orthorhombic Nb2Zn3Ga3 (Fmmm) | r²SCAN | shear modulus: 82 GPa | tensile modulus: 206 GPa
tetragonal CuMgCdInTe4 (I-4) | r²SCAN+rVV10 | shear modulus: 17 GPa | tensile modulus: 44 GPa
trigonal Mg2TiCl6 (P-31m) | r²SCAN+U+rVV10 | shear modulus: 13 GPa | tensile modulus: 34 GPa
spinel Lu2CdS4 | r²SCAN+rVV10 | shear modulus: 25 GPa | tensile modulus: 68 GPa
Ca10Sc2N7 (P-3m1) | PBEsol | shear modulus: 19 GPa | tensile modulus: 50 GPa
triclinic Zn5Be4Fe3Si6O24 (P1) | r²SCAN+U | shear modulus: 48 GPa | tensile modulus: 129 GPa
triclinic Na6Fe3(PO4)4 (P-1) | r²SCAN+U | shear modulus: 29 GPa | tensile modulus: 78 GPa
spinel MgCo2O4 | r²SCAN+U | shear modulus: 86 GPa | tensile modulus: 228 GPa
monoclinic Hf4CN2 (C2/m) | r²SCAN | shear modulus: 136 GPa | tensile modulus: 339 GPa
trigonal ordered Sc0.125Al0.875N (P3m1) | r²SCAN | shear modulus: 111 GPa | tensile modulus: 280 GPa
V2O5 (C2/m) | r²SCAN+U+rVV10 | shear modulus: 30 GPa | tensile modulus: 78 GPa
orthorhombic MgGaAlO4 (Imma) | r²SCAN | shear modulus: 115 GPa | tensile modulus: 291 GPa
ZrMoN2 (Pnma) | r²SCAN | shear modulus: 161 GPa | tensile modulus: 407 GPa
tetragonal MgBe4TeSe4 (I-4) | r²SCAN+rVV10 | shear modulus: 41 GPa | tensile modulus: 102 GPa
monoclinic TlLa2VMo2O12 (C2/c) | r²SCAN | shear modulus: 31 GPa | tensile modulus: 82 GPa
Y2Zr2O7 (Fd-3m) | r²SCAN | shear modulus: 97 GPa | tensile modulus: 245 GPa
WCoB (Pnma) | r²SCAN | shear modulus: 215 GPa | tensile modulus: 536 GPa
orthorhombic Rb4PbTiO6 (Amm2) | r²SCAN+U | shear modulus: 18 GPa | tensile modulus: 48 GPa
Rh8Zn3Si5 (R3) | r²SCAN | shear modulus: 64 GPa | tensile modulus: 173 GPa
BaIn4Se7 (Pc) | r²SCAN | shear modulus: 10 GPa | tensile modulus: 27 GPa
Be10O7N2 (P3m1) | r²SCAN | shear modulus: 168 GPa | tensile modulus: 403 GPa
tetragonal PrNi2B2C (I4/mmm) | r²SCAN | shear modulus: 76 GPa | tensile modulus: 200 GPa
rhombohedral MnSb2S4 (R-3m) | r²SCAN+rVV10 | shear modulus: 22 GPa | tensile modulus: 56 GPa
rhombohedral MgWMo2N6 (R3m) | r²SCAN | shear modulus: 217 GPa | tensile modulus: 527 GPa
tetragonal ordered Mg0.8Zn0.2O (I4/m) | r²SCAN | shear modulus: 120 GPa | tensile modulus: 293 GPa
monoclinic Mn3Al22C14 (P2/c) | r²SCAN | shear modulus: 99 GPa | tensile modulus: 243 GPa
Li2Ti2NiPdIn2 (P-4m2) | r²SCAN | shear modulus: 63 GPa | tensile modulus: 159 GPa
tetragonal ordered Ba0.5Ca0.5Tl3 (P4/mmm) | r²SCAN | shear modulus: 15 GPa | tensile modulus: 40 GPa
Fe2PtCu (P4/mmm) | r²SCAN | shear modulus: 83 GPa | tensile modulus: 218 GPa
scacchite (MnCl2) (R-3m) | r²SCAN+U+rVV10 | shear modulus: 13 GPa | tensile modulus: 33 GPa
tetragonal YOF (P4/n) | r²SCAN | shear modulus: 56 GPa | tensile modulus: 144 GPa
orthorhombic BaMg4Ag (Pmma) | r²SCAN | shear modulus: 14 GPa | tensile modulus: 37 GPa